Simulation summary

## UCo5Si3 [P4/mmm], +2.25% biaxial strain in the (001) plane
DFT-PBEsol results
density of states within about 0.2 eV of the Fermi energy: 1.494 states/eV per atom
spin polarization P close to the Fermi level: 31.91 %
maximum local spin moment: 1.335 Bohr magnetons
strain-induced change in total energy: -0.452 meV atom⁻¹
half-trace of the in-plane stress tensor (compression negative): 5.096 GPa